We ran PBEsol ΔSCF on r2SCAN+rVV10 geometries on a surface O atom (bonded to 3 Hf, and to Ti of the adsorbate; 1.1 Å below the adsorbate-free surface's top heavy atom) beside the adsorbed product of the step O-H* + O-Ti(OiPr)3* → (O)2Ti(OiPr)2* + iPrOH (earlier: Ti(OiPr)4 binds at O-H and loses OiPr as iPrOH) on hydroxylated monoclinic HfO2(-111), with 2.3 terminal OH and 2.3 bridging OH per nm² (coverage 0.76 per nm²) (remark: its lab check passed, but had no case like this; the product may have lower forms) and found that its E_B(O 1s) (adsorbate-free surface E_vac = 0, calibrated to one experimental line) is 535.30 eV and its XPS chemical shift of O 1s from the substrate component is -0.04 eV.